DFT results

Task: estimate the r2SCAN+rVV10 result for rhombohedral Ir2TiHfAs2 in R3m.
Answer: formation energy -0.96 eV per atom

Q: What does r2SCAN+rVV10 give for trigonal SnAsI in P3m1?
A: The formation energy is -0.19 eV per atom.